Computed values

crystal  space group  method  magnetic moment per atom [Bohr magnetons per atom]
AuSr2BrF2  P4mm, #99  GGA-PBE  0.00
vacancy-ordered double perovskite potassium hexabromopalladate  -  r²SCAN  0.00